DFT results

r2SCAN molecular dynamics predicts that the recoil ejection of HfF4 from the surface of reconstructed clean m-HfO₂(001) surface, subsequently with O exchanged for 2 F (5.7 per nm²) (kick along the outward normal to the group HfF4 as a whole with ligands that it shared with its neighbours, which has 3 Hf-O and 3 F-Hf bonds to the surface and whose Hf lies 1.69 Å below the highest atom, 1.06 nm² cell at 0 K, one trajectory after a recoil of 11.91 eV) (remark: may be off, as the trajectory didn't conserve energy well) has a maximum attractive force on the departing HfF₄ of 5.75 eV/Å, an upward displacement of the HfF₄ at maximum restoring force of 0.50 angstrom, an emission angle θ with respect to the surface normal as the HfF₄ comes clear of 13 degrees, an in-plane translational energy of HfF₄ on leaving the surface of 0.07 eV, a ro-vibrational KE of HfF₄ upon detachment from the surface of 1.15 eV and a kinetic energy of the substrate when the HfF₄ group clears the surface of 1.21 eV.